crystal  symmetry  system  functional  remark  result
Sc2C  P-3m1, no. 164  Fe atom occupying a Sc lattice site (Fe(Sc)), 1 in 18  rSCAN  -  spin polarization around the Fermi energy -18.59 %; total magnetization of the cell 1.452 Bohr magnetons; largest atomic spin magnetic moment 2.953 Bohr magnetons
Fe2Ga2S5  -  Cr substituting for Fe in a sheet, 1 in 8  r²SCAN  not the ground state; doubtful  spin polarization around the Fermi energy -31.15 %
L21 MnCu2Al (110) surface  -  4.1 Å film  HSE  doubtful  spin polarization around the Fermi energy -19.72 %
V2Co2Au  P4/mbm  (100) surface, 6.8 Å film  GGA-PBEsol  -  spin polarization around the Fermi energy 23.47 %; largest atomic spin magnetic moment 0.723 Bohr magnetons